{"formula": "Al_In near the a-HfO2/a-In3GaZn2O8 interface", "case": "at a depth of 0.6 Å in amorphous In3GaZn2O8 from interface 2, 6-fold coordinated by O", "xc": "r²SCAN", "remark": "one site in one model; shallow levels aren't counted", "charge state stable throughout the band gap of amorphous In3GaZn2O8 [e]": 0.00}